First-principles data

At the DFT-HSE06 level, LiPbF3 (P4mm) shows a calculated energy gap of 5.2 eV.
According to DFT-HSE06, HfAgBS4 (Cmcm) has a calculated energy gap of 0.5 eV.
At the DFT-HSE06 level, MnFe2TeSe3 (P1) shows a calculated energy gap of 1.3 eV.
At the DFT-HSE06 level, AgGa3Te5 (P1) shows a calculated energy gap of 1.5 eV.